A Ga atom (with a share of the trapped electrons; neighbours O at 1.83, 1.88 and 1.88 Å; nearest metal In at 2.74 Å; 6.31 Å from the defect) at interstitial H (charge -1; as a hydroxyl; nearest metals In at 2.7 Å, In at 2.8 Å, In at 2.8 Å, Ga at 2.8 Å and Ga at 2.9 Å) in low-density amorphous structure of InGaZnO4 at 4.75 grams per cubic centimetre was studied in HSE06 on r2SCAN geometries (remark: such values missed their lab check; a learned potential made the glass; it may ionize in a larger cell; metals trap two of the electrons, and in HSE06 such forms are almost never as stable as charge +1; includes a lasting rearrangement of the glass), where its ⁷¹Ga NMR quadrupolar coupling parameter C_Q equals -21.2 MHz and its asymmetry parameter η of the electric field gradient tensor equals 0.65.